First-principles data

SnYCsCl₆ (P312, #149), -1.5% equibiaxial strain in (0001); r²SCAN; strain normal to the (0001) plane: 2.593 %
Ga₃In₂P₄Sb (R3m, #160), -1.6% equibiaxial strain in (0001); r²SCAN; strain normal to the (0001) plane: 0.799 %